Calculated properties

[Zr(C₄H₅NO₄)(OH)₂(H₂O)₂](aq), pentagonal bipyramidal, singlet, ligand bound by 1 amine N and 2 carboxyl O; ligand, in any protonation state: iminodiacetate
functional: B3LYP-D4/C-PCM with no outer waters
shortest Zr–O(carboxyl) bond length: 2.178 angstrom
longest bond distance between Zr and a carboxyl O of the ligand: 2.197 angstrom
Zr–N_amine bond distance: 2.399 angstrom
d_min(Zr–OH): 1.980 angstrom
longest Zr–O(hydroxide) bond length: 2.040 angstrom
shortest Zr–O(water) distance: 2.315 angstrom